DFT results

## baddeleyite-type HfO2, interstitial titanium, spin-polarized, total moment 0 μB at charge state +2 and 1 μB at charge state +1
DD-r2SCAN results
remark: the spin is unsure; a lower electronic state was found
ΔQ (+2/+1): 1.87 amu^½ Å
max. atomic displacement, +2/+1: 0.14 Å